First-principles data

Q: What does DFT-r2SCAN give for the carbon–nitrogen complex (C$_{O}$–N$_{O}$) in monoclinic HfO$_{2}$ (charge +3, on the O site with 3 Hf at 2.04 to 2.14 Å, atom: Hf with 5 O at 2.00 to 2.11 Å, 1 N at 2.33 Å and 1 C at 2.47 Å, 2.3 Å from the defect)?
A: The net Bader charge on Hf in the ground state is 2.57 e and the defect-induced change in the Bader charge on hafnium is -0.08 e.